molybdenum aluminum germanide (MoAlGe) (P3<sub>2</sub>12, No. 153); DFT-r2SCAN; density: 7.26 g/cm³; energy above competing phases: -12 meV/atom; cohesive energy: 4.63 eV/atom; states at Fermi level: 0.65 per eV per atom
α-Sn<sub>2</sub>P<sub>2</sub>O<sub>7</sub>, metal: Li, role: cathode; r²SCANh; mean voltage with Li down to 1.5 V: 2.62 V; capacity for Li down to 1.5 V: 342 mAh/g; change of volume with Li down to 1.5 V: 22 %; share of the capacity that fully reducing Sn could supply: 76 %